| Crystal | Space group | Theory | V/N [Å³ per atom] |
|---|---|---|---|
| KNa2NiO2 | I4/mmm, no. 139 | DFT (r2SCAN) | 16 |
| La3PSe2 | C2/m | DFT (PBEsol) | 27 |